Simulation summary

We ran r²SCAN on SmTbCF2 (space group P3m1, no. 156) and found that its volume is 15.4 Å³ per atom.
When BaW6O18 (space group P6mm, no. 183) is calculated with HSE06, the calculated band gap is 0.00 eV.
We ran r²SCAN on La4RuCu (space group C2/c) and found that its absorption of a small sphere in water (400 to 700 nm) is 17 μm²/μm³ and its absorption of a small sphere in water (700 to 1350 nm) is 4.4 μm²/μm³.
We ran r2SCAN+rVV10 on C12H12CoN10O2S2 (space group P21/c) and found that its energy above hull is 240 meV/atom, its cohesive energy is 4.85 eV/atom and its density is 1.77 g/cm³.